| Formula | System | Method | Remark | Vacuum potential energy step change from the unmodified surface, relative to the deep-slab potential [eV] |
|---|---|---|---|---|
| amorphous HfO₂ with 6.7 × 10¹⁴ OH cm⁻² originally, after conversion of 6.7 × 10¹⁴ cm⁻² of them to F | 1.20 nm^2 surface supercell | RPBE//r2SCAN+rVV10 | a rebuilt layer, which a real surface needn't reach; one patch of a glass that a learned potential made | 1.91 |